First-principles data

Calculations on a-InGaZnO<sub>4</sub> (cooled at 3 K/ps) with interstitial H (168-atom cell, configuration 5) with DD-PBE0 + transition-state theory with r²SCAN prefactors (remark: a learned potential made the glass; the activation energy is too high, to judge by measurements) yield an E<sub>a</sub> from an Arrhenius fit of the defect diffusivity over 100–400 °C, charge state +1 of 1.02 eV and a log10 of the diffusion pre-exponential factor D<sub>0</sub> in cm²/s, charge state +1, 100 to 400 °C of -1.7.